amorphous InGaZnO₄, O atom (bonded to 2 In and 1 Ga; 3.59 Å from the defect) at interstitial H (charge -1; as H on metal; nearest metals Ga at 1.8 Å, In at 1.9 Å, Ga at 2.7 Å, Zn at 3.0 Å and In at 3.1 Å) by LAK on r²SCAN geometries (remark: such values missed their lab check; a learned potential made the glass; usually not the lowest form at this charge) => oxygen-17 quadrupolar coupling C_Q 5.64 MHz
a-In–Ga–Zn–O with cation ratio In:Ga:Zn = 3:1:2, O atom (bonded to 4 In; 2.68 Å from the defect) at an O vacancy (charge 0; the missing O was bonded to 4 In; nearest metals In at 1.7 Å, In at 2.1 Å, In at 2.2 Å, In at 2.4 Å and Ga at 3.4 Å) by HSE06 on r²SCAN geometries (remark: such values missed their lab check; a learned potential made the glass; includes a lasting rearrangement of the glass) => oxygen-17 quadrupolar coupling C_Q -3.44 MHz
amorphous In₂O₃, O atom (bonded to 4 In; 2.73 Å from the defect) at an O vacancy holding two H (charge 0; as two H on metals; the missing O was bonded to 4 In; nearest metals In at 2.0 Å, In at 2.2 Å, In at 2.3 Å, In at 2.6 Å and In at 3.7 Å) by r2SCAN (remark: such values missed their lab check; a learned potential made the glass) => oxygen-17 quadrupolar coupling C_Q 3.12 MHz, asymmetry parameter η of the electric field gradient tensor 0.61
amorphous In-Ga-Zn oxide (In:Ga:Zn = 4:1:1), O atom (bonded to 2 Ga and 1 Zn; 2.85 Å from the defect) at an O vacancy (charge 0; the missing O was bonded to 2 In and 2 Ga; nearest metals Ga at 1.5 Å, Ga at 1.7 Å, In at 2.3 Å, In at 2.4 Å and Ga at 3.4 Å) by LAK on r²SCAN geometries (remark: such values missed their lab check; a learned potential made the glass; the structure isn't a minimum in HSE06) => oxygen-17 quadrupolar coupling C_Q 3.78 MHz
a-In–Ga–Zn–O with cation ratio In:Ga:Zn = 1:3:6, O atom (bonded to 1 In, 1 Ga and 1 Zn at 1.84 to 2.05 Å), pristine, quenched model 2 by r²SCAN with semicore states (remark: such values missed their lab check; a learned potential made the glass) => oxygen-17 quadrupolar coupling C_Q 5.46 MHz
amorphous In-Ga mixed oxide with a molar In-to-Ga ratio of 3:1, O atom (bonded to 3 In and 1 Ga at 1.91 to 2.36 Å), pristine, quenched model 2 by r2SCAN (remark: such values missed their lab check; a learned potential made the glass) => oxygen-17 quadrupolar coupling C_Q -2.94 MHz, asymmetry parameter η of the electric field gradient tensor 0.54
a-In–Ga–Zn–O with cation ratio In:Ga:Zn = 1:3:2, O atom (bonded to 1 In, 1 Ga and 1 Zn; 2.78 Å from the defect) at an O vacancy holding two H (charge 0; as two H on metals; the missing O was bonded to 2 Ga and 1 Zn; nearest metals Ga at 1.9 Å, Ga at 2.0 Å, Zn at 2.2 Å, Ga at 3.1 Å and Ga at 3.2 Å) by HSE06 on r²SCAN geometries (remark: such values missed their lab check; a learned potential made the glass) => oxygen-17 quadrupolar coupling C_Q 4.90 MHz
a-In–Ga–Zn–O with cation ratio In:Ga:Zn = 2:2:1, O atom (bonded to 1 In and 2 Ga; to 2 In and 2 Ga without the defect; 3.44 Å from the defect) at interstitial H (charge -1; as a hydroxyl; nearest metals Ga at 2.3 Å, In at 2.7 Å, Ga at 2.9 Å, In at 2.9 Å and Ga at 2.9 Å) by HSE06 on r²SCAN geometries (remark: such values missed their lab check; a learned potential made the glass; metals trap two of the electrons, and in HSE06 such forms are almost never as stable as charge +1) => oxygen-17 quadrupolar coupling C_Q -3.83 MHz
a-In–Ga–Zn–O with cation ratio In:Ga:Zn = 2:1:1, O atom (bonded to 2 In and 1 Ga at 1.93 to 2.17 Å), pristine, quenched model 1 by r2SCAN (remark: such values missed their lab check; a learned potential made the glass) => oxygen-17 quadrupolar coupling C_Q 2.85 MHz, asymmetry parameter η of the electric field gradient tensor 0.57
amorphous In-Zn mixed oxide with a molar In-to-Zn ratio of 5:1, O atom (bonded to 4 In at 2.12 to 2.29 Å), pristine, quenched model 1 by r²SCAN with semicore states (remark: such values missed their lab check; a learned potential made the glass) => oxygen-17 quadrupolar coupling C_Q 2.11 MHz
amorphous In-Zn mixed oxide with a molar In-to-Zn ratio of 1:1, O atom (bonded to 2 In and 2 Zn; to 2 In and 3 Zn without the defect; 2.92 Å from the defect) at an O vacancy (charge +2; the missing O was bonded to 1 In and 3 Zn; nearest metals Zn at 2.0 Å, Zn at 2.2 Å, Zn at 2.5 Å, In at 2.6 Å and Zn at 3.4 Å) by r2SCAN (remark: such values missed their lab check; a learned potential made the glass) => oxygen-17 quadrupolar coupling C_Q 3.41 MHz, asymmetry parameter η of the electric field gradient tensor 0.40
amorphous In-Ga mixed oxide with a molar In-to-Ga ratio of 1:5, O atom (bonded to 1 In and 2 Ga; 3.58 Å from the defect) at an O vacancy holding one H (charge +1; as H on metal; the missing O was bonded to 3 Ga; nearest metals Ga at 1.9 Å, Ga at 2.1 Å, Ga at 2.3 Å, In at 3.0 Å and Ga at 3.4 Å) by HSE06 on r²SCAN geometries (remark: such values missed their lab check; a learned potential made the glass) => oxygen-17 quadrupolar coupling C_Q 4.97 MHz